AsGa7N8 (space group Cm)
functional: r²SCAN+rVV10
formation energy: -0.6 eV/atom

F6HgRbZn (space group F-43m)
functional: r2SCAN
formation energy: -2.1 eV/atom

Tl3MoBrF5 (space group Cm)
functional: r²SCAN+U
formation energy: -2.1 eV/atom

F8MoNb (space group Cmmm)
functional: r²SCAN+U+rVV10
formation energy: -3.0 eV/atom

P4Se3 (space group P2_1/m)
functional: r²SCAN+rVV10
formation energy: 0.0 eV/atom

BiCs2RbTe3 (space group Pnma)
functional: r²SCAN+rVV10
formation energy: -0.9 eV/atom

AlBe2N4P (space group P-4m2)
functional: HSE06
formation energy: -0.9 eV/atom

Mg2SSe (space group R3m)
functional: r2SCAN
formation energy: -1.5 eV/atom

AuBi2Te4Tl (space group R-3m)
functional: r²SCAN+rVV10
formation energy: -0.2 eV/atom

CdO2Zn (space group P3m1)
functional: r2SCAN
formation energy: -1.4 eV/atom

GeS2Sn (space group P2_1/m)
functional: r²SCAN+rVV10
formation energy: -0.4 eV/atom

B12Zr (space group Fm-3m)
functional: r2SCAN
formation energy: -0.2 eV/atom

N8NbZr6 (space group Cmmm)
functional: r2SCAN
formation energy: -1.8 eV/atom

FO4Tm3 (space group R-3m)
functional: r2SCAN
formation energy: -4.1 eV/atom

Ba2Mg3Sb3Sn (space group P-3m1)
functional: r2SCAN
formation energy: -0.9 eV/atom

LuHf3Be4Ge4 (space group P-6m2)
functional: PBEsol
formation energy: -0.6 eV/atom

Na3Pd10Se12Tl (space group Amm2)
functional: HSE06
formation energy: -0.6 eV/atom

CoAl3O6 (space group R3)
functional: r²SCAN+rVV10
formation energy: -2.8 eV/atom

CsP2S6Sc (space group P312)
functional: r²SCAN+rVV10
formation energy: -1.1 eV/atom

Cl2NiO6 (space group P2_1/c)
functional: r²SCAN+U
formation energy: -0.3 eV/atom

CaRe4Si2 (space group P4_2/mnm)
functional: r2SCAN
formation energy: -0.3 eV/atom

Y3Ge2C12 (space group P-3m1)
functional: rev-vdW-DF2
formation energy: -0.3 eV/atom

BaRe2Si2 (space group Fddd)
functional: r2SCAN
formation energy: -0.1 eV/atom

LiSiB6 (space group Imma)
functional: r²SCAN+rVV10
formation energy: -0.1 eV/atom